rhombohedral Cd2YSbO6 (R3), Sn_Sb, sublattice concentration 1/4 by DFT-r2SCAN (remark: doubtful) → substitutional energy 1.76 eV